PBEsol run on AlCr2NbSe6 [R3, no. 146] finished: formation energy = -0.61 eV per atom
PET-OMat-S (machine-learned potential) run on ZrNb2IrSi4 [Pm] finished: formation energy = -0.55 eV per atom
LDA run on Si4Ta3Zr [Pmm2, no. 25] finished: formation energy = -0.36 eV per atom
SCAN run on AlInN3Sc [Cm, no. 8] (remark: doubtful: it includes the strain energy of another functional's geometry) finished: formation energy = -1.19 eV per atom
LDA run on AsGe2S5V [P3m1, no. 156] (remark: doubtful: it includes the strain energy of another functional's geometry) finished: formation energy = -0.39 eV per atom
SevenNet-0 (machine-learned potential) run on ZrSi2O6 [C2] finished: formation energy = -2.94 eV per atom
PBE+D3(BJ) run on scandium(III) selenide (Sc2Se3) [R-3m, no. 166] finished: formation energy = -1.67 eV per atom
vdW-DF run on ordered In0.5Ga0.25Al0.25P [Cm, no. 8] (remark: doubtful: it includes the strain energy of another functional's geometry) finished: formation energy = -0.37 eV per atom
PBE run on BiCsSeTe [Pmm2, no. 25] finished: formation energy = -0.51 eV per atom
PBEsol run on Ag3Ni3Sn2 [Pmm2, no. 25] finished: formation energy = 0.02 eV per atom
BLYP run on ordered Ta0.75Nb0.25Ru [Pmmm, no. 47] (remark: doubtful: it includes the strain energy of another functional's geometry) finished: formation energy = -0.26 eV per atom
r²SCAN run on CdH6Pb2 [I4/mmm, no. 139] finished: formation energy = 0.42 eV per atom
PBEsol run on Pb3SeTe2 [P3m1, no. 156] finished: formation energy = -0.19 eV per atom
PBE run on FeSi2Tm [Immm, no. 71] finished: formation energy = -0.58 eV per atom
SevenNet-0 (machine-learned potential) run on ordered K0.5Li0.5BiO3 [R3m, no. 160] finished: formation energy = -0.97 eV per atom
r²SCAN run on NaFeAsO4 [Pnma] (remark: not the ground state; doubtful: it includes the strain energy of another functional's geometry) finished: formation energy = -1.58 eV per atom
PBEsol run on MgS2SeZn2 [Imm2, no. 44] finished: formation energy = -0.94 eV per atom
LDA run on ordered AlSe0.75S0.25 [P3m1, no. 156] (remark: doubtful: it includes the strain energy of another functional's geometry) finished: formation energy = -0.74 eV per atom
PBE run on CFe10Si6 [P-31m, no. 162] finished: formation energy = -0.36 eV per atom
r²SCAN run on rock salt lanthanum monotelluride finished: formation energy = -1.84 eV per atom [experiment: formation enthalpy -279.2 kJ/mol, or -1.447 eV/atom (298 K, Knudsen effusion mass spectrometry)]
PW91 run on ordered SrHf0.5Zr0.5O3 [P4/mmm, no. 123] finished: formation energy = -3.45 eV per atom
LAK run on NbY [R-3m, no. 166] finished: formation energy = 0.50 eV per atom
PBE run on Al2NbRu3 [P-3m1, no. 164] finished: formation energy = -0.65 eV per atom
PBE run on CrO9W2 [P-3m1, no. 164] (remark: doubtful: it includes the strain energy of another functional's geometry) finished: formation energy = -1.88 eV per atom